Computed values

Ag3Sb in Pm-3m; PBEsol; c44 26.61 GPa
Ga₂Zn₃Mn₂ in Pnma; PBE; unit-cell parameter a 7.888 Å; unit-cell parameter b 4.315 Å; c 12.26 Å
AuLiO in Fddd, pressure: 20 GPa; PBE; cell volume per atom 11.0 Å³ per atom
HgZnGaSb2 in P2/m, at 2 GPa; PBE; cell volume per atom 25.4 Å³ per atom
FeBaBO₄ in Cccm; r²SCAN; largest on-site spin moment 3.940 μB
ordered W₀.₅Mo₀.₅O₃ in P2₁, +2% biaxial (001) strain at constant perpendicular cell length; PBE (remark: doubtful); hole eff. mass (directional harmonic avg.) 1.474 m0
PbHfZn₂O₆ in R3; PBE; cell volume per atom 12.3 Å³ per atom
PtRu₂Co₃Si₃ in Amm2; PBEsol; E_f -0.30 eV atom⁻¹